MgMn3O7 [R-3]
functional: r2SCAN+U
hole effective density of states (Nv) at room temperature: 3.7e+20 per cm³
energy separation to the next valence band of the same spin: 0.03 eV
energy distance to the opposite-spin VBM: 0.27 eV

CsCuF5 [Immm, #71]
functional: DFT-r2SCAN
EFG tensor eigenvalue Vzz for Cs: 8.88 ×10²¹ V/m²
EFG asymmetry parameter η at the Cs site: 0.19
modulus of the cesium nuclear quadrupole coupling e²Qq/h: 0.736 MHz
Cs NQR frequency ν_NQR (highest line): 0.157 MHz
EFG tensor eigenvalue Vzz for Cu: -4.87 ×10²¹ V/m²
EFG asymmetry parameter η at the Cu site: 0.03

PbCo2(HPO4)(PO4)(OH)·H2O [P21/m, #11]
functional: r2SCAN+U
paramagnetic Curie–Weiss temperature: -5.5 K

InGa3 [Cmcm, #63]
functional: DFT-r2SCAN
width of the hyperbolic region: 0.00 eV
mean interband ε″ (800–2500 nm): 120

Ba4Pt3Cu [Pmm2, #25]
functional: DFT-r2SCAN
Ba 5p orbital occupancy per atom: 6.0
band center ε_5p − EF of occupied Ba states: -13.95 eV
Pt 5d orbital occupancy per atom: 9.5
band center ε_5d − EF of occupied Pt states: -2.70 eV
Cu 3d orbital occupancy per atom: 9.9
band center ε_3d − EF of occupied Cu states: -2.81 eV

Y2Pt2Ga [Immm, #71]
functional: DFT-r2SCAN
unscreened plasma energy of the conduction electrons: 4.37 eV
minimum unscreened ħω_p over polarizations: 2.52 eV
lowest plasmon energy ħω_pl: 12.80 eV
plasmonic quality factor −ε1/ε2 at 633 nm: 0.21
total solar absorptance of an opaque surface: 42 %
T_lum (film thickness 10 nm): 35 %

AlVO3 [Pnma, #62]
functional: r2SCAN+U
Js: 0.52 T

La2IrS [R-3m, #166]
functional: r2SCAN+rVV10
remark: metallic, and in good metals electrons carry most of the heat
ratio of bulk to shear moduli (K/G): 2.26
longitudinal wave speed cL: 4.03 km/s
transverse sound velocity: 2.13 km/s
mean sound speed: 2.38 km/s
Debye temp.: 239 K
lower limit of lattice thermal conductivity: 0.52 W/(m K)